Computed values

According to r²SCAN+rVV10, the (11$\bar{2}$4) facet of KZnSb (space group #194) (KZnSb-terminated, with KZnSb beneath, from the bulk band edges) has an electron affinity of 2.73 eV.

At the HSE06 level, the (3 1 0) facet of In$_{4}$Sn$_{3}$O$_{12}$ (space group #1) (InO$_{3}$-terminated, with In$_{3}$Sn$_{2}$O$_{6}$ beneath, from the bulk band edges) shows an electron affinity of 4.95 eV.

At the r²SCAN level, the (0 0 1) facet of CaMnGe (space group #129) (Ca-terminated, with Ge beneath, from the bulk band edges) shows an electron affinity of 2.01 eV.

At the HSE06 level, the (11$\bar{2}$2) facet of SrPdWO$_{6}$ (space group #149) (O-terminated, with 2 O beneath, from the bulk band edges) shows an electron affinity of 4.52 eV.